Computed values

- Ca$_{4}$YPd$_{5}$ [P4/mmm, No. 123]: r2SCAN ε′(633 nm) -10, imaginary dielectric function ε$_{2}$(633 nm) 8.0
- VWIrPt [Pmmm, No. 47]: r2SCAN ε′(633 nm) 7.9, imaginary dielectric function ε$_{2}$(633 nm) 37
- Sc$_{2}$Mg$_{2}$Cu$_{2}$AuZn [P$\bar{4}$m2, No. 115]: r2SCAN ε′(633 nm) -6.0, imaginary dielectric function ε$_{2}$(633 nm) 7.4
- Pd8AlBi2 [C2/m]: r2SCAN ε′(633 nm) -7.9, imaginary dielectric function ε$_{2}$(633 nm) 20
- Mg5Pd2 [Ibam]: r2SCAN ε′(633 nm) -17, imaginary dielectric function ε$_{2}$(633 nm) 7.0
- TbRhGe2 [Immm]: r2SCAN ε′(633 nm) 4.9, imaginary dielectric function ε$_{2}$(633 nm) 16
- Ba$_{3}$Sn$_{11}$ [Immm, No. 71]: r2SCAN ε′(633 nm) -8.4, imaginary dielectric function ε$_{2}$(633 nm) 26
- Nb$_{3}$Mo$_{2}$ [I4/mmm, No. 139]: r2SCAN ε′(633 nm) -3.3, imaginary dielectric function ε$_{2}$(633 nm) 28
- NpSn$_{3}$ [Pm$\bar{3}$m, No. 221]: r2SCAN ε′(633 nm) -14, imaginary dielectric function ε$_{2}$(633 nm) 25
- La$_{3}$Al$_{4}$Si$_{4}$ [Immm, No. 71]: r2SCAN ε′(633 nm) -5.3, imaginary dielectric function ε$_{2}$(633 nm) 15
- BaSr$_{6}$Mg$_{6}$ [Immm, No. 71]: r2SCAN ε′(633 nm) -8.1, imaginary dielectric function ε$_{2}$(633 nm) 6.3
- Pd$_{4}$AgP [C2/c, No. 15]: r2SCAN ε′(633 nm) -2.0, imaginary dielectric function ε$_{2}$(633 nm) 16